| Compound | Symmetry | System | Theory | Remark | Result |
|---|---|---|---|---|---|
| the reaction AlH(acac)* → AlH* + acac* on Al/Cu-terminated θ-CuAl2(101) | - | acac: acetylacetonate | harmonic transition-state theory on rev-vdW-DF2 | this method missed its lab check on barriers | log10 of the forward rate constant in s⁻¹ (200 °C) 1.3; log10 of the forward rate constant in s⁻¹ (300 °C) 3.8; log10 of the forward rate constant in s⁻¹ (400 °C) 5.5; log10 of the backward rate constant in s⁻¹ (300 °C, per site at unit coverages) 8.2 |
| SiBr adsorbed on Si-terminated Mo3Si(110) precovered with 11.8 O per nm² | - | 1.35 nm² cell | rev-vdW-DF2 | the surface itself rearranges; the layer has a lower arrangement that the search missed | shortest bond from adsorbate Si to surface Mo 2.46 Å; shortest bond from adsorbate Si to surface Si 2.48 Å; Si-Br bond length within the adsorbate 2.21 Å |
| fluorinated monoclinic HfO2(001) with 7.6 × 10¹⁴ bridging F atoms/cm² | - | surface Hf atom (bonded to 4 O and 2 F, and to F of the adsorbate; 0.9 Å below the adsorbate-free surface's top heavy atom) beside reacted MoF6 (split into F5Mo (on Hf and O) and F (on Hf)), coverage 0.95 per nm² | PBEsol ΔSCF on r²SCAN+rVV10 geometries | its lab check passed, but had no case like this; one of several forms of this termination; the surface is metastable, as it has a lower form; other products may be lower; less sure for a transition metal in a compound | core-level Hf 4f7/2 binding-energy shift (relative to the substrate's own line) 0.69 eV |
| the reaction CH3CH2I* → CH3CHI* + H* on Mo(110) precovered with 2.3 (EtCp) per nm² | - | 1.75 nm² cell | RPBE//rev-vdW-DF2 | a reactant or product has no intact minimum; further bonds break past the saddle; the reactant is unbound in this method, so this means little | activation barrier from the adsorbed reactant 1.59 eV |
| non-crystalline In-Zn oxide of metal composition In:Zn = 1:3 | - | O atom (bonded to 3 Zn; to 4 Zn without the defect; 3.51 Å from the defect) at interstitial H (charge +1; as a hydroxyl; nearest metals Zn at 2.3 Å, Zn at 2.4 Å, In at 2.7 Å, Zn at 2.9 Å and Zn at 3.2 Å) | HSE06 on r²SCAN geometries | such values missed their lab check; a learned potential made the glass; includes a lasting rearrangement of the glass | quadrupole coupling C_Q of ¹⁷O 4.23 MHz |
| Sc_Co defect 0.2 Å beneath the Al/Co-terminated (110) surface of CoAl | - | Sc relaxes off the site | RPBE on rescaled rev-vdW-DF2 geometries | the same calculation in rev-vdW-DF2 missed its lab check on pure metals | substitution energy (Sc taken from solid Sc, Co returned to ferromagnetic solid Co) -0.13 eV; segregation energy (from the like site 4.1 Å deep, negative if this site is favored) -2.19 eV |
| beta-silicon nitride | - | C-vacancy pair (C_{N}–V_{N}), on the N site with 3 Si neighbours at a mean 1.73 Å and the N site with 3 Si neighbours at a mean 1.74 Å, net spin 1 μB at charge -1 and 0 μB at charge -2, in a metastable form at charge -2 | DFT-HSE06 | the pair isn't bound at some charges; such values missed their lab check | relaxation energy (charge -1, from the geometry of charge -2) 1.08 eV; Huang Rhys factor (charge -1, from the geometry of charge -2) 26; effective phonon energy (charge -1, along the -1/-2 configuration coordinate) 36 meV; relaxation energy (charge -2, from the geometry of charge -1) 1.07 eV; Huang Rhys factor (charge -2, from the geometry of charge -1) 23; effective phonon energy (charge -2, along the -1/-2 configuration coordinate) 41 meV |
| 2H-aluminum nitride | - | Ca-vacancy pair (Ca_{Al}–V_{N}), charge 0 | DFT-r2SCAN | the vacancy's electrons may be shared out unevenly | Bader charge of Al (mean over 2 atoms 2.4 Å from the defect's centre, the lower in value of 2 sorts there) 1.81 e; Bader charge of Al (one atom 2.4 Å from the defect's centre, the higher in value of 2 sorts there) 2.00 e; Bader charge of N (mean over 3 atoms 2.7 Å from the defect's centre) -2.31 e; Bader charge of N (one atom 2.8 Å from the defect's centre) -2.39 e; Bader charge of N (mean over 4 atoms 3.2 Å from the defect's centre) -2.40 e; Bader charge of Al (mean over 2 atoms 3.3 Å from the defect's centre) 2.40 e |
| Al2O3(s) | R-3c | etch reaction 1/2 Al2O3(s) + 3 HCl(g) + 2 THF(g) → AlCl3(THF)2(g) + 1.5 H2O(g) | r²SCAN+rVV10 | - | overall reaction energy per atom removed -0.86 eV |
| unsupported (001) nanosheet comprising 8 cationic layers of t-Hf0.5Zr0.5O2 (P42/nmc) | - | indexed on a 3.6 × 3.6 × 5.2 Å cell, Hf and Zr in alternate planes, with 2 × (O replaced by 2 F) on each face per 26 Å² cell | r²SCAN+rVV10 | not checked against measurements; it may have no barrier to the lower form; only metastable | spacing between cation layers 7 and 8 (counted from the face with the higher vacuum level) 2.784 Å |
| reaction Ni(CH2CHCH2)(Cp)* → Ni(CH2CHCH)(Cp)* + H* on Ni-terminated δ-Ni2Si(100) (axes b < a < c) precovered with 2.9 N(CH3)2 per nm² | - | 1.05 nm² cell | harmonic transition-state theory on optB88-vdW//rev-vdW-DF2 | the same calculation in rev-vdW-DF2 missed its lab check on clean surfaces' barriers; the surface itself rearranges; the layer rearranges into a higher form than its reference, and a lower one may exist; may be too fast, as any rise to the separated fragments isn't counted | log10 of the reaction probability per collision from the gas (300 °C, if the layer doesn't block it) -1.7 |
| the aqueous cleavage of the V-O bond of VO(OH)2-OVO(OH)2 (a cluster model of V2O5) by HF2⁻ | - | 3 further explicit waters, etchant at 1 mol/L, a path on which the metal first binds the new group | ωB97M-V/SMD//B3LYP-D4 | this method missed its lab check; in ωB97M-V/SMD it lies below a neighboring minimum, so is no barrier from that side; includes the metal's uptake of water; the metal may hold too few waters; forms with a further bridge, which can be much lower, were left out | Gibbs energy of the third transition state relative to the separated reactants (H transfer, 25 °C) 2.6 kJ/mol |
| Ga2O3 in the amorphous phase | - | Ga atom (bonded to 4 O; 3.53 Å from the defect) at an O vacancy (charge +2; the missing O was bonded to 3 Ga; nearest metals Ga at 1.6 Å, Ga at 2.1 Å, Ga at 2.2 Å, Ga at 3.1 Å and Ga at 3.3 Å) | DFT-r2SCAN | not checked against measurements; a learned potential made the glass; includes a lasting rearrangement of the glass; without the cell's charged background, about 0.2 eV higher per unit of positive charge; with the core hole its sign may differ | initial-state Ga 1s binding-energy shift (relative to its element's mean in the defect-free film) 0.18 eV; initial-state Ga 1s binding-energy shift (relative to the same atom without the defect) -0.29 eV |
| amorphous 2:3:1 indium-gallium-zinc oxide | - | In atom (bonded to 6 O; 2.78 Å from the defect) at interstitial H (charge +1; as a hydroxyl; nearest metals Ga at 2.5 Å, In at 2.6 Å, In at 2.6 Å, In at 2.8 Å and Zn at 3.2 Å) | DFT-r2SCAN | such values missed their lab check, which had only other elements; a learned potential made the glass; includes a lasting rearrangement of the glass; the sign means little, as η is near 1 | quadrupole coupling C_Q of ¹¹⁵In -210 MHz; field-gradient asymmetry η 0.94 |
| non-crystalline Ga-Zn oxide of metal composition Ga:Zn = 5:1 | - | Zn atom (bonded to 5 O; 3.85 Å from the defect) at an O vacancy (charge +2; the missing O was bonded to 3 Ga; nearest metals Ga at 1.9 Å, Ga at 2.8 Å, Ga at 2.9 Å, Ga at 3.1 Å and Ga at 3.6 Å) | DFT-r2SCAN | such values missed their lab check; a learned potential made the glass; includes a lasting rearrangement of the glass | quadrupole coupling C_Q of ⁶⁷Zn 22.0 MHz; field-gradient asymmetry η 0.61 |
| polar o-HfO2 co-doped on the cation sublattice with Al (12.5%) and Mo (6.25%) | - | stress-free, one quasi-random Hf26Al4Mo2O64 cell, uniform polarization reversal through the tetragonal structure | HSE06 on r²SCAN+rVV10 geometries | not checked against measurements; the path passes a structure below both polar states; the tetragonal structure is distorted | switching barrier 8.3 meV per formula unit |
| the transition state of the gas-phase protolysis SiH2ClNH2 + NH3 → SiH2(NH2)2 + HCl | - | singlet path | ωB97X-D3(BJ) | - | H-Cl distance (forming bond) 1.88 Å; H-Cl Mayer bond order (forming bond) 0.31 |
| polar orthorhombic (Pca21) HfO2 with Be on 3.12% of the cation sites and compensating vacancies on 1.56% of the O sites | - | (111) film at +2% biaxial strain, one quasi-random Hf31BeO63 cell, uniform polarization reversal with oxygen crossing the cation planes, through Pbcm | HSE06 on r²SCAN+rVV10 geometries | - | calculated band gap (at the transition state) 4.9 eV |
| non-crystalline In-Ga oxide of metal composition In:Ga = 2:1 | - | O atom (bonded to 1 In and 2 Ga; 2.86 Å from the defect) at an O vacancy (charge 0; the missing O was bonded to 2 In and 1 Ga; nearest metals In at 1.6 Å, Ga at 1.7 Å, In at 2.6 Å, In at 3.3 Å and In at 3.6 Å) | HSE06 on r²SCAN geometries | such values missed their lab check; a learned potential made the glass | quadrupole coupling C_Q of ¹⁷O 5.45 MHz |
| diamond cubic silicon | Fd-3m | C-F pair (C_{i}–F_{i}), net spin 1 μB at charge 0 and 0 μB at charge -1 | DFT-HSE06 | from an extrapolated curve; such barriers missed their lab check, and real ones can be far lower | classical capture barrier from the configuration-coordinate curves (hole capture at charge -1) 1.39 eV |
| non-crystalline In-Zn oxide of metal composition In:Zn = 2:1 | - | H atom (neighbours Zn at 1.93 Å (which has 3 O), In at 1.97 Å (5 O), In at 2.04 Å (5 O); nearest O at 2.60 and 2.76 Å) at an O vacancy holding one H (charge +1; as H on metal; the missing O was bonded to 3 In and 1 Zn; nearest metals Zn at 2.0 Å, In at 2.1 Å, In at 2.2 Å, In at 2.8 Å and In at 3.5 Å) | HSE06 on r²SCAN geometries | such values missed their lab check, which had only other elements; a learned potential made the glass | quadrupole coupling C_Q of ²H -0.036 MHz; field-gradient asymmetry η 0.83 |
| 4H-silicon carbide | P63mc | Sc-Si pair (Sc_{Si}–Si_{C}), 4H polytype, charge +3, on the Si site with 4 C at 1.88 to 1.89 Å and the C site with 4 Si at 1.89 Å | DFT-r2SCAN | - | Bader charge of C (mean over 4 atoms 3.3 Å from the defect's centre) -2.67 e; Bader charge of C (one atom 3.5 Å from the defect's centre) -2.83 e; Bader charge of Si (mean over 2 atoms 3.6 Å from the defect's centre) 2.74 e; Bader charge of Si (one atom 3.7 Å from the defect's centre) 2.72 e |
| F⁻-induced In–N bond scission in the InN model cluster In(NH2)2(NH3)-NHIn(NH2)2(NH3) in water | - | 3 further explicit waters, etchant at 1 mol/L, a path on which the metal first binds the new group | ωB97M-V/C-PCM//B3LYP-D4 | this method missed its lab check; the change with temperature is unreliable; the metal has fewer neighbors than in many solids, so may react far more easily than its film; the metal may hold too few waters; ωB97M-V's barriers on metals are below measured ones; forms with a further bridge, which can be much lower, were left out | log10 of the Eyring rate per bond in s⁻¹ (80 °C, 1 mol/L of etchant) 5.4 |
| hydroxylated monoclinic ZrO2(-111) surface (4.5 bridging OH/nm²) | - | C atom (in C5H7O2; bonded to 3 H and C; one of 2 alike) of reacted acetylacetone (enol) (split into C5H7O2 (on Zr) and H (on O)), coverage 0.75 per nm² | HSE06 ΔSCF on r²SCAN+rVV10 geometries | not checked against measurements; other products may be lower | core-level C 1s binding-energy shift (relative to C bonded to 3 H and C in gaseous Hacac, a mean over 2 such atoms) -1.18 eV |